DFT results

When S substituting for Se (site 1 of 3) in a sheet of W2Se3Te (8.33% S) is calculated with DFT-r2SCAN (remark: doubtful), the valence band maximum below the vacuum level is 5.4 eV.

When a two-dimensional structure of CrMn3Te8 (chromium manganese telluride) in R-3m, no. 166 (thickness 1 layer) is calculated with r2SCAN+rVV10, the magnetic moment is 1.0 μB per atom.

When a neutral In vacancy defect (next to 4 As) in Al3In3N2As4 in P3m1, no. 156 (36-site supercell, all Δμ = 0 relative to the elemental phases) is calculated with DFT-HSE06 (remark: doubtful: it includes the strain energy of another functional's geometry), the formation enthalpy is 2.2 eV.

When a neutral Cr vacancy defect (site 2 of 2) in SrCaCr2O8 (strontium calcium chromium oxide) in I-4m2, no. 119 (36-atom supercell) is calculated with DFT-HSE06, the computed max. energy gap near EF is 2.599 eV, the computed E_LUMO − E_HOMO is 2.599 eV, the net spin magnetic moment per cell is 6 μ_B and the largest atomic spin magnetic moment is 1.416 μ_B.

When intermetallic PdZn3(100) in I4/mmm, no. 139 (5.7 Å thick) is calculated with DFT-HSE06, the work function Φ is 4.3 eV.

We ran PET-MAD-S 1.6 (machine-learned potential) on KSn2Se4 (potassium tin selenide) in Cm, no. 8 and found that its ΔHf is -0.7 eV per atom.

We ran DFT-HSE06 on Ga2CaSiN4(100) in I-42m, no. 121 (4.9 Å thick) and found that its valence band maximum below the vacuum level is 5.5 eV.

When Zr2NbSi2 (zirconium niobium silicide) in P4/mbm, no. 127 is calculated with PET-OMAD-S (machine-learned potential), the bulk modulus K is 140 GPa.